Computed values

Task: estimate the DFT (r2SCAN) result for interstitial hydrogen in amorphous InGaZnO4 (168-atom supercell, sample 7) (remark: a learned potential made the glass; not checked against measurements; the RPA puts such levels lower in energy; the trap may ionise in a larger cell).
Answer: E_c − E(+1/-1), lowest-energy site for each charge state -0.81 eV